First-principles data

rev-vdW-DF2 run on reaction Ru(cyclo[CCHCHCHCHCH])(chd)* → Ru(chd)* + cyclo[CCHCHCHCHCH]* on Ru(0001) precovered with 7.5 CO per nm², 1.59 nm² cell, chd: 1,3-cyclohexadiene (remark: this method missed its lab check on clean surfaces' barriers) finished: forward barrier Ea,fwd, referenced to the adsorbed reactant = 0.56 eV, reverse barrier height, Eb,rev, from products at infinite separation on the surface = 0.32 eV
optB88-vdW//rev-vdW-DF2 run on dissociation of adsorbed BH2Cl into adsorbed BH2 and Cl on Mo(110) (remark: the same calculation in rev-vdW-DF2 missed its lab check; the saddle has no imaginary mode on a rigid slab) finished: forward barrier Ea,fwd, referenced to the adsorbed reactant = 0.14 eV, TS energy vs. gas-phase reactant = -2.47 eV